Calculated properties

compound, system, method, remark, net per-cycle Al growth at 100 °C [atoms/nm²], net per-cycle Cu growth at 100 °C [atoms/nm²]
"thermal ALD of CuAl2 on Al/Cu-terminated θ-CuAl2(101) from Cu(hfac)2, then AlCl3, then H2", "doses: 10 Pa for 2 s then 100 Pa for 10 s then 100 Pa for 10 s, with 5 s purges, hfac: hexafluoroacetylacetonate", a mean-field microkinetic model on optB88-vdW//rev-vdW-DF2 (worse than guessing on published processes), "this model missed its lab check; the precursor already loosens a ligand as it lands; the model has no sink for the precursor's carbon, so any that stays limits growth; saturation is unsure, as dense layers rebuild the surface; no growth of CuAl2, with solid C favoured; that may be false, as this functional puts deposition too far uphill", 0.00, 0.00